| Crystal | Space group | Theory | Inverse screening length [Å⁻¹] |
|---|---|---|---|
| trigonal CsF₆LaPb | #143 | a fit to the RPA's screening (on r²SCAN's bands) | 1.36 |
| orthorhombic In₄Se₃ | #58 | a fit to the RPA's screening (on r²SCAN's bands) | 1.16 |
| orthorhombic Ba₂O₅Sc₂ | #55 | a fit to the RPA's screening (on r²SCAN's bands) | 1.39 |
| triclinic Ga₂O₁₁Si₄ | #1 | a fit to the RPA's screening (on r²SCAN's bands) | 1.37 |
| SrZn2As2 | P-3m1 | a fit to the RPA's screening (on r²SCAN's bands) | 1.23 |
| orthorhombic ordered Mg₀.₅Hg₀.₅Se | #31 | a fit to the RPA's screening (on r²SCAN's bands) | 1.14 |
| tetragonal ordered Cd₀.₂Zn₀.₈Se | #82 | a fit to the RPA's screening (on r²SCAN's bands) | 1.22 |
| Ca6N3IBr2 | P-3m1 | a fit to the RPA's screening (on r²SCAN's bands) | 1.28 |
| orthorhombic BaO₆V₂ | #21 | a fit to the RPA's screening (on r²SCAN's bands) | 1.32 |
| rhombohedral InS₃Si | #148 | a fit to the RPA's screening (on r²SCAN's bands) | 1.26 |
| rhombohedral C₃N₆Sc₂ | #167 | a fit to the RPA's screening (on r²SCAN's bands) | 1.28 |
| Bi2OS2 | P4/nmm | a fit to the RPA's screening (on r²SCAN's bands) | 1.24 |
| fluorite CdF₂ | - | a fit to the RPA's screening (on r²SCAN's bands) | 1.47 |
| ZnAlSbTe | R3m | a fit to the RPA's screening (on r²SCAN's bands) | 1.14 |
| tetragonal ordered Mg₀.₂Hg₀.₈Te | #119 | a fit to the RPA's screening (on r²SCAN's bands) | 1.10 |
| orthorhombic O₇Sr₃Zr₂ | #36 | a fit to the RPA's screening (on r²SCAN's bands) | 1.39 |